- Fm-3m RbI(100) on P63mc BeO(10-10): r2SCAN+rVV10 with HSE06 band edges valence band step from the substrate to the film 2.39 eV, conduction band step from the substrate to the film -2.60 eV